Simulation summary

InBiSbAsSeTe$_{5}$ (Pm)
functional: PBE+D3(BJ)
energy of mixing ΔE$_{mix}$ (reference states: Bi$_{2}$SbAsSeTe$_{5}$ and In$_{2}$SbAsSeTe$_{5}$, both in space group Pm): -0.599 meV per atom